Q: What does r²SCAN+rVV10 give for Y3Pt(001) surface in #62 (6.4 Å slab)?
A: The calculated band gap is 0.00 eV.

Q: What does DFT-HSE06 give for a neutral C monovacancy (VC) (next to 6 Hf) in Hf2Zr2C3O in #166 (32-atom supercell, referenced to the pure elements) (remark: doubtful: it includes the strain energy of another functional's geometry)?
A: The defect formation energy is 1.44 eV.